SiH3CH3 adsorbate on CoSi2(111) (Si termination) precovered with diisopropylacetamidinate at 1.3 nm⁻² (1.49 nm² cell, iPr-amd: N,N'-diisopropylacetamidinate) was studied in rev-vdW-DF2, where its C–H bond distance in the adsorbate equals 1.10 angstrom, its C–Si bond distance in the adsorbate equals 1.88 angstrom and its longest Si-H bond length in the adsorbate equals 1.50 angstrom.